Task: estimate the WC result for the (11-20) facet of rhombohedral In3Al2P3As2 [R3m, #160] (4.1-Å-thick slab).
Answer: CBM depth below vacuum 3.51 eV